We ran PBE on Zr2MnCoSe2 in R3m (remark: doubtful) and found that its average DOS within approximately ±0.2 eV of the Fermi level is 0.064 states/eV per atom.
We ran PBE on AgGaOSe in R3m (on the lattice of AgGaOS) and found that its average DOS within approximately ±0.2 eV of the Fermi level is 0.211 states/eV per atom.
We ran SCAN on Mn in Im-3m (pressure: 6 GPa) and found that its average DOS within approximately ±0.2 eV of the Fermi level is 1.616 states/eV per atom, its mean magnitude of the group velocity on the Fermi surface is 3.065 10⁵ m/s, its spin polarisation in the vicinity of the Fermi level is 56.59 % and its highest spin moment of any atom is 0.855 Bohr magnetons. In experiments on Mn (α-Mn, I-43m) at ambient pressure, the ordered moment is 1.9 μB (for Mn, first of four inequivalent moments).
When ZrOTe in I-4m2 is calculated with RPBE (remark: doubtful), the average DOS within approximately ±0.2 eV of the Fermi level is 0.160 states/eV per atom.
When GaAl2 in I4/mmm (-0.8% uniaxial strain along [100]) is calculated with SCAN (remark: doubtful: the k-mesh, or the interpolation on it, may be too coarse), the average DOS within approximately ±0.2 eV of the Fermi level is 0.329 states/eV per atom and the mean magnitude of the group velocity on the Fermi surface is 13.75 10⁵ m/s.
When Pb2BiTaO6 in P4/mmm is calculated with PBEsol, the average DOS within approximately ±0.2 eV of the Fermi level is 0.202 states/eV per atom.
We ran AM05 on Ba3Al2Sn2 in Immm (+1.6% biaxial strain parallel to (001)) and found that its average DOS within approximately ±0.2 eV of the Fermi level is 0.376 states/eV per atom.
We ran LAK on Hf2CoCuSn2 in P3m1 (remark: doubtful) and found that its average DOS within approximately ±0.2 eV of the Fermi level is 0.105 states/eV per atom.